Computed values

| compound | symmetry | case | method | remark | result | measured |
|---|---|---|---|---|---|---|
| Ce₂ThO₆ | Immm, no. 71 | - | DFT-HSE06 | - | calculated band gap 3.46 eV | - |
| (1 0 0)-oriented perovskite calcium manganate surface | Pnma, no. 62 | - | r2SCAN+U | with the H2O and NH3 split | adsorption energy of H2O on a metal or metalloid ion less that of NH3 -0.67 eV | - |
| BaP₁₀ | Cmc2₁, no. 36 | - | DFT-HSE06 | - | formation energy -0.33 eV per atom | - |
| PbMg₄Ti₅O₁₆ | Cm, no. 8 | - | r2SCANh | - | calculated band gap 3.37 eV | - |
| barium tetratitanate | Pmmn, no. 59 | - | G0W0@r2SCAN | - | calculated band gap by G0W0 4.69 eV | band gap = 3.7 eV |
| In7AlSb8 | F-43m | interstitial Zn | the study of a defect in HSE06 (with r2SCAN+rVV10's lattice and size correction) | - | defect's deepest level by HSE06, from the nearer band edge 0.20 eV | - |
| Ti10Ga3Sb3 | Fmm2 | - | DFT-r2SCAN | - | largest atomic moment 0.38 μB; magnetisation 0.00 T; size of the spin polarisation at Fermi level 0.00 %; lead of parallel spins over the best other order -11 meV per magnetic atom | - |
| Ca2SnGe2 | P4/mbm | - | DFT-r2SCAN | - | density 4.66 g/cm³; energy above competing phases 19 meV/atom; cohesive energy 3.65 eV/atom; states at Fermi level 0.39 per eV per atom | - |
| (2 3 1)-oriented HfOsSi surface | Ima2, no. 46 | - | DFT-r2SCAN | - | surface energy 2.27 J/m² | - |
| SbSiTe3 | R-3 | (0001) surface | r2SCAN+D4 | - | ionization energy 4.95 eV | - |
| palladium(II) selenide | P4₂/mbc, no. 135 | interstitial N | r2SCAN, against HSE06's band edges | - | defect's donor level, below the conduction-band bottom 0.49 eV; defect's acceptor level, above the valence-band top 0.88 eV; defect's deepest level, from the nearer band edge 0.43 eV | - |
| SmNi₄Si | Cmmm, no. 65 | - | DFT-r2SCAN | - | mean energy of a set of vacancies 1.47 eV | - |